triclinic NaSr2InI5Br (space group P1, triclinic) was studied in DFT-r2SCAN, where its mean electron effective mass equals 0.91 m_e.

Within DFT (LDA), rhombohedral As2S2Se (space group R-3m, rhombohedral) is found to have a mean electron effective mass of 0.16 m_e.

monoclinic In4Al3P6As (space group Cm, monoclinic) was studied in DFT (LDA), where its mean electron effective mass equals 0.11 m_e.

monoclinic RbKLiBi intermetallic (space group P21/m, monoclinic) was studied in HISS, where its mean electron effective mass equals 0.15 m_e.

cubic zinc tin oxide Zn6SnO8 (space group Fm-3m, cubic) was studied in DFT-PBEsol, where its mean electron effective mass equals 0.20 m_e.

Within mBEEF, orthorhombic Cs2HgIBr3 (space group Immm, orthorhombic) is found to have a mean electron effective mass of 0.55 m_e.

monoclinic Rb4H2O2BrCl (space group Pm, monoclinic) was studied in PBEsol+D3(BJ), where its mean electron effective mass equals 0.39 m_e.

rhombohedral potassium iridium sulfide KIrS2 (space group R3m, rhombohedral) was studied in DFT-PBEsol, where its mean electron effective mass equals 0.42 m_e.